Simulation summary

Formula; Symmetry; Theory; V/N [Å³/atom]
RbPtTe; P63/mmc; r2SCAN; 31.9
RuTcI6; P-31m; r2SCAN+rVV10; 34.1